DFT results

crystal; space group; functional; average atomic basin volume of thallium from Bader analysis [Å³]; average atomic basin volume of strontium from Bader analysis [Å³]; average atomic basin volume of cobalt from Bader analysis [Å³]; average atomic basin volume of oxygen from Bader analysis [Å³]
orthorhombic TlSr2CoO5; No. 36; r2SCAN+U; 15.9; 15.9; 9.0; 13.9